[DFT (LDA)] GeSiN2O (Cm, #8), (100) biaxial strain, ε = -2.25%: mean electron mass = 0.42 m_e